* low quartz (silica), F in an interstitial position (F_i), defect charge 0, electron spin 1/2, point symmetry ~C1: PBEsol on HSE06 geometries total net spin on fluorine atoms 0.01 electrons, total net spin on oxygen atoms 0.99 electrons, total net spin on silicon atoms 0.00 electrons
* diamond cubic Si (Fd-3m), Zn on Si's site next to interstitial F, charge +1, spin 1, about Cs symmetry: DFT-HSE06 (remark: the ground state is unsure; not fully relaxed; sensitive to the k-mesh) total net spin on fluorine atoms 0.03 electrons, total net spin on silicon atoms 1.73 electrons, total net spin on zinc atoms 0.24 electrons
* wurtzite GaN (P63mc), O on N's site next to interstitial F, charge +1, spin 1/2, about C1 symmetry: DFT-HSE06 (remark: this charge is never the stable one) total net spin on fluorine atoms 0.06 electrons, total net spin on gallium atoms -0.01 electrons, total net spin on nitrogen atoms 0.95 electrons, total net spin on oxygen atoms 0.00 electrons
* InGaZnO4 (IGZO) (P2/m), H–F defect pair (H_i–F_i), S = 1/2 center in charge state +1, symmetry close to C1, host with ordered rows of Ga and Zn: PBEsol on HSE06 geometries (remark: a lower, rearranged state exists) total net spin on fluorine atoms 0.02 electrons, total net spin on gallium atoms -0.01 electrons, total net spin on hydrogen atoms 0.00 electrons, total net spin on indium atoms 0.00 electrons, total net spin on oxygen atoms 0.95 electrons, total net spin on zinc atoms 0.05 electrons
* monoclinic HfO2 (P21/c), F on O's site next to a vacancy of O, charge 0, spin 1/2, on the O site with 4 Hf at a mean 2.20 Å and the O site with 3 Hf at a mean 2.08 Å, about C1 symmetry: r²SCAN on HSE06 geometries total net spin on fluorine atoms 0.05 electrons, total net spin on hafnium atoms 0.69 electrons, total net spin on oxygen atoms 0.26 electrons